We ran rev-vdW-DF2 on the BCl* + H* -> HCl* + B* step on the Mo(110) slab (remark: this method missed its lab check; probably too high; only an estimate, as no saddle converged) and found that its E_act vs. separately adsorbed reactants is 2.00 eV.
When the reaction Ru(dmpd)2* + O* → Ru(CH3C(CH)CHC(CH2)CH3)(dmpd)* + OH* on Ru(10-15) (dmpd: 2,4-dimethylpentadienyl) is calculated with RPBE//rev-vdW-DF2 (remark: a much lower path may exist), the E_act vs. separately adsorbed reactants is 1.57 eV.